{"compound": "double perovskite Na2LiAlH6", "system": "Pb at the Li position, sublattice concentration 1/4", "method": "PBE+D3", "remark": "doubtful", "net spin magnetic moment per cell [Bohr magnetons]": 0.405, "largest on-site spin moment [Bohr magnetons]": 0.169}
{"compound": "Si5Ge7N16", "space_group": "P1", "system": "C substituting for N (site 10 of 16), 1 in 16", "method": "AM05", "net spin magnetic moment per cell [Bohr magnetons]": 0.998, "largest on-site spin moment [Bohr magnetons]": 0.371}